HSE06 gives Ni on C's site in C in Fd-3m (charge +1, spin 1/2, about C2v symmetry, nucleus: C with 4 C at 1.47 to 1.55 Å, 2.59 Å from the atom with the most spin, mean of 2 alike) an isotropic HFCC for ¹³C of -5.68 MHz, a b(¹³C) (where A∥ = a + 2b) of 2.23 MHz, an atomic spin population (Voronoi partitioning) of 0.012 electrons and a PAW-sphere s spin population of the atom of -0.001 electrons.

DD-PBE0 on HSE06 geometries gives a technetium-for-silicon substitution (Tc$_{\mathrm{Si}}$) in 4H-silicon carbide (4H polytype, charge +1, spin 1, on the quasi-cubic site of Si, about C3v symmetry, nucleus: C with 4 Si at 1.87 to 1.89 Å, 4.38 Å from the atom with the most spin, mean of 6 alike) an isotropic HFCC for ¹³C of 1.04 MHz, a b(¹³C) (where A∥ = a + 2b) of 0.38 MHz and an atomic spin population (Voronoi partitioning) of 0.004 electrons.